Computed values

LDA gives a 2D sheet of TaS2 (two layers, turned 180°, S over Ta) a work function of 6.1 eV.